Compound, Symmetry, Theory, Volumetric mass density [g/cm3], Energy above the convex hull of competing phases [meV/atom], Cohesive energy per atom [eV/atom], DOS(EF) [per eV per atom]
Nb2VS4, #58, DFT-r2SCAN, 5.01, -4, 5.56, 0.09